Computed values

H-covered Si(001)-2×1 with unrebonded SB steps, reaction Cl(g) + H* → HCl(g) (abstraction by a radical) at a surface Si atom at a step's edge, 4.73 nm² cell
functional: HSE06-D3(BJ)//r2SCAN+rVV10
remark: not checked against measurements; other bonds change too
energy of the separated products relative to the separated reactants: -1.13 eV
E(adsorbed products) − E(separated reactants), before desorption: -1.40 eV
desorption energy of the gaseous product: 0.27 eV

the reaction MoOCl4* + B* → MoOCl3* + BCl* on Mo(110) precovered with 23.2 B per nm², 1.12 nm² cell
functional: RPBE//rev-vdW-DF2
remark: this method puts whole depositions too far uphill; an adsorbed state may be short-lived
reaction energy with each species adsorbed separately: -1.32 eV

reaction Al(CH2CHCH2)(N(CH3)2)2* → Al(CH2CHCH2)(N(CH3)2)* + N(CH3)2* on Al/Ir-terminated IrAl(110)
functional: optB88-vdW//rev-vdW-DF2
remark: this method puts whole depositions too far uphill
reaction energy with each species adsorbed separately: 0.41 eV

amorphous LaAlO3, reaction La-O + NH3 → La-NH2 + H-O of one molecule with one La-O bond, at one 2.37 Å bond picked for a low product, with the attacked La bonded to 6 O, and the leaving O to 4 La at angles of 96°, 115° and 138° to the bond
functional: r2SCAN on r2SCAN+rVV10 geometries
remark: the same calculation in r2SCAN+rVV10 missed its lab check on reaction energies; a learned potential made the glass; other bonds change too; the search is unsure in glasses with a metal; the attacked bond doesn't fully break
product-state energy with the free molecule plus empty glass as the zero of energy (negative = more stable): -0.48 eV

the reaction Rh(cod)(Cp)* + O* → Rh(cyclo[CCHCHCHCH])(cod)* + OH* on Rh(111), cod: 1,5-cyclooctadiene
functional: RPBE//rev-vdW-DF2
remark: this method puts whole depositions too far uphill
reaction energy with each species adsorbed separately: -0.75 eV

non-crystalline Al<sub>2</sub>O<sub>3</sub> with 7.2 surface OH groups per square nanometer, reaction Ru(tmm)(CO)3 → Ru(tmm)(CO)2* + CO (Ru(tmm)(CO)3 = tricarbonyl(trimethylenemethane)ruthenium) at a full inhibitor layer of bis(dimethylamino)dimethylsilane (bound by SiMe2(NMe2)2 + H* → SiC4H12N* + C2H7N; 1.8 per nm²), less one molecule per cell,, 1.11 nm² of surface per supercell
functional: rev-vdW-DF2//r2SCAN+rVV10
remark: not checked against measurements; one patch of a glass that a learned potential made; the slab has a lower form
adsorbed-product state energy with respect to the isolated reactants: 0.21 eV
reaction energy between isolated reactants and isolated products: 0.55 eV

the reaction HCHO* → CH2* + O* on N/Ti-terminated TiN(100)
functional: rev-vdW-DF2
remark: not checked against measurements
reaction energy with each species adsorbed separately: 0.23 eV

EtCp–SiCl<sub>3</sub> bond cleavage in adsorbed cyclo[C(CH<sub>2</sub>CH<sub>3</sub>)(SiCl<sub>3</sub>)CHCHCHCH] on Si-terminated NiSi<sub>2</sub>(111) (both fragments adsorbed)
functional: RPBE//rev-vdW-DF2
remark: not checked against measurements
reaction energy with each species adsorbed separately: -0.88 eV

the reaction Al(acac)* → Al* + acac* on Ru(0001), acac: acetylacetonate
functional: rev-vdW-DF2
remark: this method puts whole depositions too far uphill
reaction energy with each species adsorbed separately: 0.89 eV

non-crystalline SiO<sub>2</sub> with 4.1 surface OH per nm², reaction O-H* + O-AlEt2* → (O)2AlEt* + C2H6 (later ligand exchange; following O-H* + AlEt3 → O-AlEt2* + C2H6; the grafted Al is bonded to one O and one OH of the surface), slab model with a 1.45 nm² lateral cell
functional: r2SCAN+rVV10
remark: not checked against measurements; one patch of a glass that a learned potential made
reaction energy with products at infinite separation: -0.65 eV
ΔE<sub>rxn</sub> (adsorbed products, before desorption): -1.16 eV
desorption energy of the gaseous product: 0.51 eV

a-SiN:H with 20 at.% H (Si<sub>44</sub>N<sub>62</sub>H<sub>26</sub> model), reaction Si-H + NH3 → Si-NH2 + H2 of one molecule with one Si-H bond, cleavage of one 1.49 Å bond chosen for a low-lying product, between an attacked Si bonded to 1 H and 3 N and a leaving H bonded to 1 Si
functional: PBE0-D3(BJ) on r2SCAN+rVV10 geometries
remark: the same calculation in r2SCAN+rVV10 missed its lab check on reaction energies; the glass is a bond-switching model; other bonds change too
reaction energy E<sub>rxn</sub> (w.r.t. the isolated molecule and bare glass, by-product outgassed, negative if downhill): -0.87 eV

Si<sub>2</sub>N<sub>2</sub>O (amorphous, surface groups per nm²: 1.7 NH<sub>2</sub>, 3.4 OH, 3.4 NH), etch step (*NH)2(*O)Si(OH) + HCl(g) → (*NH)(*O)SiCl(OH) + *NH2 (HCl breaking the Si-N back bond), 1.18 nm² slab cell, reaction at the Si with starting bonds of 1.62 and 1.66 Å to O and 1.70 and 1.73 Å to N, of which the 1.73 Å one is cleaved
functional: rev-vdW-DF2//r2SCAN+rVV10
remark: not checked against measurements; its edge-sharing tetrahedra may be unusually reactive; one patch of a glass that a learned potential made; one site of one small amorphous model; the surface is metastable, as it has a lower form
product energy relative to the separated reactants: -0.50 eV

the reaction CHCHCHCHCH* → CHCHCCHCH* + H* on Si-terminated C49-TiSi2(021) (axes a < c < b)
functional: r2SCAN+rVV10//rev-vdW-DF2
remark: not checked against measurements
reaction energy with each species adsorbed separately: -1.05 eV

SiHCl(a) → SiCl(a) + H(a) on the Ir(111) facet
functional: optB88-vdW//rev-vdW-DF2
remark: not checked against measurements
reaction energy with each species adsorbed separately: -0.69 eV

conversion of adsorbed Rh(CH<sub>2</sub>CHCH<sub>2</sub>)<sub>2</sub> and adsorbed hydrogen into adsorbed Rh(CH<sub>2</sub>CHCH<sub>2</sub>) and adsorbed CH<sub>3</sub>CHCH<sub>2</sub> on Al/Rh-terminated RhAl(110)
functional: RPBE//rev-vdW-DF2
remark: this method puts whole depositions too far uphill
reaction energy with each species adsorbed separately: -0.38 eV

otherwise chlorine-covered, 2×1-reconstructed (001) surface of silicon, reaction Br* + H* → HBr(g) (recombinative desorption) at the two atoms of one dimer (Si-Br and Si-H), simulation box cross-sectional area: 2.36 nm2
functional: rev-vdW-DF2//r2SCAN+rVV10
remark: not checked against measurements
reaction energy ΔE with the products at infinite separation: 2.87 eV
reaction energy (to the adsorbed products, before desorption): 2.17 eV
desorption energy of the gas-phase product: 0.70 eV